Relaxed structures from a DFT study of Cu on Zn's site at the S core of the 30° Shockley partial in ZnS (F-43m)

They can include metastable forms and reference structures, such as a clean host or a free molecule. Learned potentials proposed many of the starting structures, and made any amorphous part.

The defect in the dipole's cell (CuS288Zn287, charge -1), relaxed in r2SCAN:
576
Lattice="20.4859 -18.6917 0.9476 19.2474 18.6917 -1.1336 0 0 15.2456" pbc="T T T"
S 10.456 8.927 -0.545
Zn 12.669 9.676 -0.452
Zn 25.906 9.776 -0.529
S 12.69 12.041 -0.455
S 25.901 12.081 -0.493
S 14.922 5.815 -0.391
S 21.56 5.836 -0.359
Zn 17.109 6.583 -0.356
Zn 23.735 6.643 -0.421
S 17.106 8.93 -0.394
S 23.718 8.961 -0.441
Zn 19.304 9.713 -0.391
S 19.316 12.05 -0.375
Zn 14.909 12.798 -0.386
Zn 21.522 12.851 -0.405
Zn 21.61 3.509 -0.272
S 21.551 15.179 -0.341
Zn 17.179 15.937 -0.302
S 24.025 -0.403 -0.069
Zn 19.591 0.388 -0.085
Zn 26.149 0.442 -0.1
Cu 13.074 0.395 -0.032
S 22.004 -3.5 0.095
Zn 17.54 -2.71 0.087
Zn 24.193 -2.743 0.12
S 15.378 -3.503 0.154
S 28.747 -3.447 0.225
S 13.259 -6.632 0.342
Zn 28.735 -5.838 0.315
Zn 11.008 -2.644 0.31
Zn 8.862 -5.816 0.546
Zn 30.986 -2.781 0.543
S 8.838 -3.526 0.622
S 35.438 -3.544 0.628
Zn 4.522 -2.694 0.732
S 4.582 -0.364 0.841
S 31.175 -0.4 0.808
S 37.766 -0.411 0.758
Zn 35.602 0.385 0.803
Zn 2.425 0.411 0.915
Zn 9.078 0.29 1.039
S 35.744 2.714 0.984
Zn 4.847 3.512 1.103
Zn 31.469 3.607 1.114
S 31.448 5.899 1.18
Zn 29.25 0.629 1.319
S 9.324 2.673 1.279
S 29.255 2.873 1.35
Zn 7.129 6.587 1.277
S 11.56 5.764 1.432
Zn 27.023 6.697 1.356
S 27.016 8.995 1.365
Zn 24.813 12.874 1.423
Zn 11.594 3.342 1.455
S 24.857 5.86 1.482
Zn 13.762 6.537 1.497
Zn 20.431 6.609 1.545
S 13.777 8.908 1.46
S 20.416 8.941 1.513
Zn 15.982 9.679 1.508
Zn 22.608 9.742 1.47
S 16.006 12.031 1.52
S 22.61 12.064 1.494
Zn 18.217 12.817 1.535
S 16.123 2.712 1.616
S 22.74 2.719 1.642
Zn 18.293 3.484 1.641
Zn 24.885 3.547 1.56
S 18.247 5.825 1.556
S 18.258 15.157 1.598
Zn 20.476 15.963 1.574
S 14.141 -0.393 1.849
S 20.732 -0.397 1.834
S 27.324 -0.386 1.835
Zn 16.268 0.367 1.818
Zn 22.889 0.395 1.819
S 23.086 -15.942 2.033
S 18.681 -3.501 2.001
S 25.356 -3.492 2.045
Zn 20.859 -2.728 1.988
Zn 18.711 -15.171 2.061
S 18.764 -12.84 2.13
S 25.377 -12.827 2.132
Zn 20.976 -12.053 2.107
S 20.987 -9.716 2.124
Zn 23.195 -8.947 2.135
S 16.552 -6.611 2.139
S 23.184 -6.602 2.096
Zn 18.737 -5.825 2.088
Zn 25.389 -5.85 2.137
Zn 27.562 -2.756 2.093
Zn 14.251 -2.673 2.055
Zn 14.412 -12.028 2.21
S 14.39 -9.723 2.241
S 27.622 -9.735 2.209
Zn 16.584 -8.926 2.163
S 29.847 -6.609 2.24
Zn 12.151 -5.819 2.247
S 12.104 -3.536 2.196
Zn 29.839 -8.988 2.294
Zn 9.973 -8.919 2.386
S 9.957 -6.623 2.432
Zn 32.072 -5.888 2.393
S 32.108 -3.52 2.451
Zn 34.35 -2.773 2.536
S 5.572 -3.505 2.627
Zn 7.791 -2.696 2.554
S 34.478 -0.423 2.697
Zn 32.35 0.429 2.736
Zn 38.877 0.395 2.672
S 1.31 -0.39 2.812
S 7.804 -0.401 2.817
Zn 5.688 0.408 2.767
Zn 34.697 3.53 2.899
S 5.927 2.748 3.018
S 32.481 2.737 3.003
Zn 30.351 6.685 3.101
Zn 8.206 3.436 3.153
S 8.219 5.812 3.195
S 28.145 5.926 3.249
Zn 28.117 3.643 3.268
Zn 10.451 6.538 3.314
S 10.453 8.921 3.266
Zn 25.904 9.77 3.282
S 25.896 12.074 3.318
S 12.765 2.672 3.427
S 14.91 5.805 3.419
Zn 23.733 6.64 3.39
S 17.1 8.922 3.417
S 23.716 8.957 3.37
Zn 12.666 9.672 3.357
Zn 19.299 9.708 3.42
S 12.688 12.037 3.356
S 19.312 12.045 3.437
Zn 14.907 12.795 3.425
Zn 21.518 12.846 3.407
S 26.01 2.745 3.471
Zn 14.948 3.447 3.492
Zn 21.61 3.507 3.539
S 21.558 5.834 3.453
Zn 17.104 6.576 3.452
S 21.545 15.174 3.471
Zn 17.176 15.936 3.509
S 19.444 2.716 3.56
S 10.927 -0.522 3.688
S 17.444 -0.397 3.741
S 24.025 -0.404 3.742
Zn 13.01 0.32 3.741
Zn 19.599 0.386 3.726
Zn 26.149 0.44 3.711
Zn 22.003 -15.168 3.942
S 22.004 -3.502 3.906
Zn 17.545 -2.718 3.898
Zn 24.194 -2.744 3.932
S 19.779 -15.962 3.961
S 22.063 -12.828 4.011
Zn 24.286 -12.062 4.038
Zn 17.684 -12.047 4.042
S 24.303 -9.711 4.047
Zn 19.882 -8.939 4.03
S 19.86 -6.608 3.997
Zn 15.434 -5.819 4.046
Zn 22.054 -5.84 3.995
S 15.381 -3.512 3.963
S 28.747 -3.446 4.037
S 15.478 -12.844 4.105
S 17.681 -9.723 4.064
Zn 26.521 -8.962 4.106
S 13.257 -6.635 4.144
S 26.523 -6.596 4.056
Zn 28.734 -5.837 4.128
Zn 13.285 -8.934 4.154
Zn 11.032 -2.719 4.158
S 11.082 -9.71 4.276
Zn 8.858 -5.834 4.356
S 8.84 -3.545 4.434
S 35.436 -3.546 4.439
Zn 30.986 -2.78 4.355
Zn 4.515 -2.705 4.55
S 31.176 -0.4 4.62
S 37.762 -0.412 4.569
Zn 35.6 0.386 4.614
S 4.564 -0.375 4.666
Zn 2.412 0.41 4.732
Zn 9.156 0.306 4.814
S 35.744 2.715 4.796
Zn 4.84 3.508 4.927
Zn 31.469 3.606 4.925
S 31.447 5.898 4.992
Zn 29.251 0.628 5.13
S 9.329 2.677 5.072
Zn 7.127 6.582 5.096
S 29.255 2.872 5.161
S 11.561 5.763 5.24
Zn 27.022 6.691 5.167
S 27.013 8.989 5.176
Zn 24.812 12.87 5.236
Zn 11.58 3.365 5.288
S 24.856 5.856 5.293
Zn 13.765 6.537 5.312
S 13.774 8.904 5.271
S 20.412 8.938 5.324
Zn 15.98 9.677 5.32
Zn 22.605 9.738 5.281
S 16.004 12.028 5.331
S 22.607 12.06 5.305
Zn 18.214 12.814 5.346
S 16.119 2.708 5.427
Zn 24.884 3.544 5.372
S 18.242 5.822 5.366
Zn 20.428 6.606 5.355
S 18.253 15.154 5.408
Zn 20.471 15.96 5.386
S 22.739 2.717 5.454
Zn 18.296 3.482 5.451
S 20.735 -0.399 5.646
S 27.324 -0.386 5.646
Zn 16.302 0.37 5.627
Zn 22.892 0.393 5.631
S 14.158 -0.408 5.692
S 23.08 -15.944 5.847
S 18.683 -3.505 5.812
Zn 20.861 -2.73 5.799
Zn 18.71 -15.171 5.874
S 18.763 -12.84 5.942
S 25.375 -12.832 5.947
Zn 20.976 -12.054 5.921
S 20.986 -9.716 5.936
Zn 23.195 -8.949 5.95
S 23.184 -6.603 5.909
Zn 18.737 -5.829 5.9
S 25.355 -3.494 5.857
Zn 27.561 -2.757 5.905
Zn 14.257 -2.719 5.865
Zn 14.41 -12.029 6.021
S 27.621 -9.74 6.023
Zn 16.583 -8.929 5.975
S 16.551 -6.614 5.951
Zn 25.389 -5.852 5.952
S 12.12 -3.575 6.035
S 14.387 -9.723 6.052
Zn 29.837 -8.992 6.107
S 29.846 -6.613 6.051
Zn 12.156 -5.857 6.065
Zn 9.972 -8.932 6.197
S 9.956 -6.639 6.241
Zn 32.071 -5.891 6.205
S 32.107 -3.522 6.263
Zn 34.349 -2.775 6.348
S 5.574 -3.511 6.438
Zn 7.794 -2.696 6.362
S 34.478 -0.424 6.509
Zn 32.35 0.428 6.549
Zn 38.869 0.395 6.485
S 1.299 -0.393 6.625
S 7.829 -0.4 6.561
Zn 5.706 0.394 6.578
Zn 34.696 3.53 6.711
S 5.935 2.738 6.83
S 32.481 2.737 6.815
Zn 30.35 6.684 6.914
Zn 8.214 3.417 6.974
S 8.223 5.798 7.008
Zn 28.117 3.641 7.08
S 28.144 5.925 7.061
Zn 10.45 6.531 7.133
S 10.453 8.914 7.077
Zn 25.902 9.764 7.093
S 25.893 12.066 7.129
S 12.765 2.671 7.239
S 14.909 5.803 7.232
Zn 23.732 6.637 7.201
S 17.098 8.92 7.229
S 23.713 8.953 7.181
Zn 12.665 9.669 7.17
Zn 19.298 9.706 7.231
S 12.687 12.034 7.167
S 19.309 12.042 7.248
Zn 14.906 12.794 7.237
Zn 21.516 12.843 7.218
S 26.009 2.745 7.283
Zn 14.951 3.447 7.313
S 21.556 5.832 7.263
Zn 17.104 6.574 7.266
S 21.541 15.17 7.28
Zn 17.176 15.935 7.322
S 19.443 2.715 7.371
Zn 21.61 3.505 7.35
S 10.919 -0.532 7.521
Zn 19.603 0.385 7.537
Zn 26.15 0.44 7.523
S 17.445 -0.398 7.551
S 24.026 -0.404 7.554
Zn 12.985 0.327 7.592
S 22.004 -3.502 7.718
Zn 17.552 -2.722 7.711
Zn 24.194 -2.744 7.743
S 19.778 -15.962 7.774
Zn 22.004 -15.169 7.76
S 22.063 -12.829 7.825
Zn 19.88 -8.939 7.842
S 19.859 -6.609 7.809
Zn 22.053 -5.84 7.807
S 15.386 -3.514 7.779
S 28.746 -3.448 7.849
S 15.476 -12.843 7.917
Zn 24.289 -12.068 7.856
Zn 17.683 -12.048 7.854
S 17.68 -9.724 7.877
S 24.303 -9.716 7.861
Zn 26.523 -8.973 7.925
S 26.523 -6.604 7.869
Zn 15.436 -5.824 7.861
Zn 28.733 -5.839 7.94
Zn 13.286 -8.941 7.971
S 13.26 -6.643 7.969
Zn 11.023 -2.731 7.972
S 11.08 -9.711 8.091
Zn 8.857 -5.846 8.163
S 8.838 -3.563 8.235
Zn 30.985 -2.782 8.166
S 35.435 -3.547 8.251
Zn 4.513 -2.709 8.359
S 31.175 -0.401 8.431
S 37.762 -0.413 8.384
Zn 35.6 0.385 8.427
S 4.558 -0.383 8.462
Zn 2.414 0.409 8.538
Zn 9.119 0.27 8.638
S 35.743 2.714 8.607
Zn 4.86 3.495 8.748
Zn 31.469 3.606 8.738
S 31.447 5.898 8.805
Zn 29.251 0.628 8.943
S 9.341 2.651 8.883
Zn 7.142 6.548 8.927
S 29.254 2.872 8.973
Zn 27.022 6.692 8.979
S 27.014 8.99 8.989
Zn 24.806 12.861 9.047
Zn 11.584 3.353 9.122
S 11.563 5.756 9.052
S 24.856 5.857 9.104
Zn 13.763 6.536 9.13
S 13.774 8.903 9.083
S 20.411 8.936 9.136
Zn 15.981 9.677 9.133
Zn 22.604 9.734 9.093
S 16.004 12.028 9.143
S 22.603 12.054 9.116
S 16.122 2.709 9.239
Zn 24.885 3.545 9.183
S 18.243 5.822 9.178
Zn 20.429 6.605 9.167
Zn 18.215 12.814 9.158
S 18.256 15.154 9.22
Zn 20.475 15.96 9.197
S 22.739 2.718 9.265
Zn 18.298 3.483 9.265
Zn 16.309 0.374 9.445
Zn 22.892 0.394 9.442
S 14.167 -0.408 9.495
S 20.735 -0.398 9.457
S 27.324 -0.387 9.458
S 18.685 -3.504 9.626
Zn 20.862 -2.729 9.611
S 23.09 -15.946 9.659
Zn 18.709 -15.171 9.686
Zn 20.974 -12.053 9.732
S 20.984 -9.716 9.748
S 23.183 -6.602 9.72
Zn 18.737 -5.828 9.712
S 25.355 -3.493 9.669
Zn 27.561 -2.757 9.717
Zn 14.259 -2.718 9.684
S 18.762 -12.841 9.753
S 25.381 -12.842 9.761
Zn 14.41 -12.029 9.835
S 27.625 -9.762 9.838
Zn 16.583 -8.929 9.788
Zn 23.193 -8.948 9.76
S 16.552 -6.614 9.765
Zn 25.388 -5.851 9.761
S 14.388 -9.724 9.87
Zn 29.835 -8.995 9.917
S 29.845 -6.616 9.862
Zn 12.151 -5.852 9.884
S 12.118 -3.569 9.85
Zn 9.971 -8.926 10.012
Zn 32.07 -5.892 10.016
S 9.952 -6.632 10.058
S 32.106 -3.523 10.074
Zn 7.771 -2.685 10.143
S 5.56 -3.526 10.247
Zn 34.349 -2.775 10.159
S 34.477 -0.424 10.321
Zn 38.877 0.393 10.297
S 1.309 -0.393 10.438
S 7.83 -0.439 10.363
Zn 5.745 0.364 10.362
Zn 32.349 0.428 10.36
Zn 34.697 3.529 10.523
S 5.953 2.717 10.648
S 32.481 2.737 10.627
Zn 30.351 6.688 10.726
Zn 8.258 3.305 10.83
S 8.237 5.739 10.832
Zn 28.117 3.643 10.892
S 28.145 5.927 10.873
Zn 10.443 6.529 10.941
S 10.451 8.914 10.885
Zn 25.904 9.77 10.905
S 25.897 12.072 10.941
S 14.914 5.805 11.043
Zn 23.734 6.64 11.013
S 17.102 8.923 11.04
S 23.716 8.956 10.993
Zn 12.664 9.669 10.981
Zn 19.301 9.709 11.043
S 12.687 12.036 10.978
Zn 14.907 12.795 11.048
Zn 21.519 12.846 11.029
S 12.771 2.666 11.059
S 26.01 2.746 11.095
Zn 14.948 3.445 11.132
S 21.558 5.835 11.075
Zn 17.107 6.576 11.079
S 19.313 12.045 11.06
S 21.547 15.174 11.093
Zn 17.178 15.936 11.133
S 19.445 2.718 11.183
Zn 21.611 3.508 11.162
S 10.899 -0.488 11.333
Zn 19.603 0.388 11.349
Zn 26.149 0.441 11.335
S 17.449 -0.395 11.362
S 24.025 -0.403 11.366
Zn 13.008 0.294 11.429
S 22.004 -3.501 11.53
Zn 17.546 -2.717 11.523
S 19.78 -15.963 11.584
Zn 22.005 -15.171 11.566
S 22.063 -12.83 11.634
S 19.859 -6.607 11.621
Zn 22.054 -5.838 11.618
S 15.384 -3.51 11.594
Zn 24.194 -2.743 11.555
S 15.477 -12.844 11.73
Zn 24.287 -12.065 11.66
Zn 17.683 -12.047 11.666
S 17.681 -9.723 11.689
S 24.303 -9.714 11.668
Zn 26.523 -8.969 11.727
Zn 19.88 -8.938 11.654
S 26.523 -6.602 11.677
Zn 15.435 -5.816 11.674
S 28.747 -3.448 11.66
Zn 13.285 -8.933 11.785
S 13.257 -6.634 11.786
Zn 28.734 -5.839 11.75
Zn 11.019 -2.699 11.768
S 11.081 -9.707 11.904
Zn 8.855 -5.818 11.98
S 8.828 -3.535 12.045
Zn 30.986 -2.782 11.977
S 35.437 -3.546 12.062
Zn 4.519 -2.703 12.166
S 31.174 -0.401 12.243
S 37.765 -0.413 12.194
Zn 35.602 0.385 12.238
S 4.584 -0.376 12.277
Zn 2.433 0.407 12.348
S 35.744 2.714 12.418
Zn 4.855 3.504 12.536
Zn 31.469 3.607 12.549
S 31.448 5.899 12.616
Zn 7.138 6.568 12.703
Zn 29.25 0.629 12.754
S 9.419 2.636 12.776
S 29.255 2.873 12.785
Zn 27.023 6.697 12.791
S 27.016 8.995 12.801
S 11.577 5.801 12.86
S 24.858 5.86 12.916
Zn 13.781 6.553 12.943
S 13.782 8.919 12.894
S 20.416 8.941 12.947
Zn 15.988 9.685 12.944
Zn 22.609 9.742 12.904
S 22.61 12.063 12.928
Zn 24.814 12.874 12.857
Zn 11.634 3.415 12.958
Zn 24.885 3.547 12.995
S 18.248 5.826 12.99
Zn 20.432 6.609 12.979
S 16.008 12.035 12.954
Zn 18.219 12.819 12.969
S 18.259 15.158 13.032
Zn 20.478 15.964 13.008
S 16.124 2.713 13.052
S 22.74 2.72 13.077
Zn 18.294 3.485 13.077
Zn 9.819 0.251 13.168
Zn 16.276 0.368 13.249
S 14.149 -0.385 13.335
S 20.732 -0.396 13.271
S 27.324 -0.386 13.269
Zn 22.89 0.395 13.254
S 18.682 -3.5 13.437
Zn 20.859 -2.727 13.423
S 23.09 -15.945 13.467
Zn 18.71 -15.172 13.496
Zn 20.975 -12.053 13.542
S 23.184 -6.602 13.531
Zn 18.737 -5.824 13.524
S 25.355 -3.492 13.479
Zn 27.561 -2.757 13.528
Zn 14.252 -2.666 13.495
S 18.763 -12.841 13.564
S 25.38 -12.834 13.564
Zn 14.411 -12.028 13.645
S 20.986 -9.716 13.558
S 27.625 -9.749 13.64
Zn 16.584 -8.926 13.599
Zn 23.194 -8.947 13.569
S 16.552 -6.611 13.576
Zn 25.389 -5.85 13.571
S 14.39 -9.723 13.68
Zn 29.838 -8.993 13.727
S 29.847 -6.613 13.673
Zn 12.148 -5.822 13.697
S 12.109 -3.536 13.657
Zn 9.973 -8.917 13.823
Zn 32.072 -5.89 13.827
S 9.954 -6.621 13.869
S 32.108 -3.522 13.885
Zn 34.35 -2.774 13.97
Zn 7.787 -2.684 13.974
S 5.573 -3.508 14.061
S 34.478 -0.423 14.132
Zn 38.88 0.394 14.107
S 1.313 -0.389 14.246
S 7.821 -0.401 14.242
Zn 5.72 0.424 14.174
Zn 32.35 0.428 14.171
Zn 34.697 3.529 14.333
S 32.482 2.737 14.437
S 5.95 2.759 14.449
Zn 30.351 6.689 14.536
Zn 8.243 3.438 14.594
S 8.229 5.815 14.629
Zn 28.117 3.645 14.703
S 28.145 5.928 14.685
Zn 10.459 6.543 14.757
S 12.778 2.676 14.858
S 26.01 2.747 14.906
Zn 14.931 3.442 14.937
S 19.445 2.719 14.995
S 10.953 -0.395 15.183
S 17.438 -0.391 15.175
S 19.781 -15.962 15.395
Zn 22.006 -15.169 15.374
S 22.064 -12.828 15.444
S 19.86 -6.607 15.432
Zn 22.054 -5.838 15.429
S 15.478 -12.844 15.54
Zn 24.288 -12.063 15.467
Zn 17.684 -12.047 15.476
S 17.682 -9.723 15.499
S 24.304 -9.712 15.479
Zn 26.523 -8.967 15.535
Zn 19.882 -8.937 15.464
S 26.524 -6.599 15.488
Zn 15.434 -5.808 15.482
Zn 13.286 -8.93 15.592
S 11.082 -9.705 15.713
